{"compound": "amorphous oxide with a metal composition of In:Ga:Zn = 4:1:1", "system": "O atom (of a hydroxyl; neighbours Ga at 1.93 Å (which has 5 O), In at 2.25 Å (6 O); H at 0.971 Å; 0.97 Å from the defect) at interstitial H (charge +1; as a hydroxyl; nearest metals Ga at 2.3 Å, Ga at 2.6 Å, In at 2.7 Å, Zn at 3.2 Å and In at 3.2 Å), 1 eV broadening applied, energy calibrant: measured ZnO peak", "method": "r²SCAN with half a core hole", "remark": "such values missed their lab check; a learned potential made the glass", "leading-edge position of the O K-edge XAS at σ_abs = 0.25 Mb [eV]": 534.29, "absorption-weighted mean photon energy ⟨E⟩ at the O K edge from 528 to 548 eV [eV]": 540.26, "location of the 1st of 2 maxima in the O K-edge absorption cross-section [eV]": 536.6, "O K-edge absorption peak energy (2nd of 2 peaks) [eV]": 539.8}